Simulation summary

clean (0001) surface of cobalt, surface Co atom (bonded to 9 Co, and to Si of the adsorbate; 0.1 Å below the adsorbate-free surface's top heavy atom; one of 3 alike) beside reacted SiBr4 (split into BrSi (on Co) and 3 × Br (on Co)), coverage 1.19 per nm² by RPBE ΔSCF on r2SCAN+rVV10 geometries (remark: its lab check passed, but had no case like this; other products may be lower; about the mean of a spin-split line) → Co 2p3/2 CLS relative to the substrate component -0.02 eV